First-principles data

clean W(110), reaction SiPh(OMe)3 → SiPh(OMe)2* + OMe* (SiPh(OMe)3 = trimethoxy(phenyl)silane), 1.13 nm² cell, gas at 10 Pa / transition-state theory on rev-vdW-DF2//r2SCAN+rVV10 (remark: this method missed its lab check on sticking probabilities; crowded by its periodic images; the product can fall back, so it assumes a further step that takes 1 s) / log10 of the net rate per site in s⁻¹ at 150 °C, for this reaction in the absence of competing ones 3.0 / log10 of the net rate per site in s⁻¹ at 250 °C, for this reaction in the absence of competing ones 2.3 / log10 of the net rate per site in s⁻¹ at 350 °C, for this reaction in the absence of competing ones 1.9 / log10 of the net rate per site in s⁻¹ at 450 °C, for this reaction in the absence of competing ones 1.5
amorphous Si$_3$N$_4$ surface with 4.3 NH$_2$ nm⁻² and 4.3 NH nm⁻², reaction Ru(tmm)(CO)3 → Ru(tmm)(CO)2* + CO (Ru(tmm)(CO)3 = tricarbonyl(trimethylenemethane)ruthenium) at a full inhibitor layer of trichloro(propyl)silane (bound by Si(nPr)Cl3 + H* → SiC3H7Cl2* + HCl; 2.6 per nm²), 1.16 nm² cell, gas at 10 Pa / transition-state theory on HSE06-D3(BJ)//r2SCAN+rVV10 (remark: not checked against measurements; a higher saddle may lie on the way; from a constrained structure, not a true saddle; its edge-sharing tetrahedra may be unusually reactive; one patch of a glass that a learned potential made; the slab has a lower form; with estimated vibrations) / log10 of the net rate per site in s⁻¹ at 150 °C, for this reaction in the absence of competing ones -23.4 / log10 of the net rate per site in s⁻¹ at 250 °C, for this reaction in the absence of competing ones -19.0 / log10 of the net rate per site in s⁻¹ at 350 °C, for this reaction in the absence of competing ones -16.0
methylated amorphous SiO2 (a model of SiOCH), with 2.8 Si-CH3 and 1.4 OH per nm², carrying the product of O-H* + Ru(C6H6)(chd) → O-Ru(C6H6)(chd·H)*, reaction Ru(C6H6)(chd·H)* + H2 → Ru(chd·H)(H2)* + C6H6 (with further changes of bonds), 1.45 nm² cell, gas at 10 Pa / transition-state theory on rev-vdW-DF2//r2SCAN+rVV10 (remark: not checked against measurements; a lower path may exist; one patch of a glass that a learned potential made; other bonds change too; the slab may have a lower form) / log10 of the net rate per site in s⁻¹ at 150 °C, for this reaction in the absence of competing ones -9.4 / log10 of the net rate per site in s⁻¹ at 250 °C, for this reaction in the absence of competing ones -6.8 / log10 of the net rate per site in s⁻¹ at 350 °C, for this reaction in the absence of competing ones -5.0 / log10 of the net rate per site in s⁻¹ at 450 °C, for this reaction in the absence of competing ones -3.7
a-HfO$_2$ with an OH site density of 6.7 sites/nm², reaction OH* + EtOH → OEt* + H2O (EtOH = ethanol), 1.19 nm² cell, gas at 10 Pa / transition-state theory on ωB97M-V//r2SCAN+rVV10 (remark: r2SCAN+rVV10 missed its lab check on sticking probabilities; one patch of a glass that a learned potential made) / log10 of the net rate per site in s⁻¹ at 150 °C, for this reaction in the absence of competing ones 4.1 / log10 of the net rate per site in s⁻¹ at 250 °C, for this reaction in the absence of competing ones 4.1 / log10 of the net rate per site in s⁻¹ at 350 °C, for this reaction in the absence of competing ones 3.9 / log10 of the net rate per site in s⁻¹ at 450 °C, for this reaction in the absence of competing ones 3.6
clean Ru(0001), reaction [C5H14NSi]* + Ru(acac)2(CO)2 → acac* + [C5H14NSi]Ru(acac)(CO)2* (Ru(acac)2(CO)2 = bis(acetylacetonato)dicarbonylruthenium) at a full inhibitor layer of (dimethylamino)trimethylsilane (bound by SiMe3(NMe2) → SiC5H14N* + ½ H2; 1.9 per nm²), 1.57 nm² cell, gas at 10 Pa / transition-state theory on r2SCAN+rVV10 (remark: not checked against measurements; from a constrained structure, not a true saddle; the final products' energy is unknown; with estimated vibrations) / log10 of the net rate per site in s⁻¹ at 150 °C, for this reaction in the absence of competing ones -44.8 / log10 of the net rate per site in s⁻¹ at 250 °C, for this reaction in the absence of competing ones -34.5 / log10 of the net rate per site in s⁻¹ at 350 °C, for this reaction in the absence of competing ones -29.4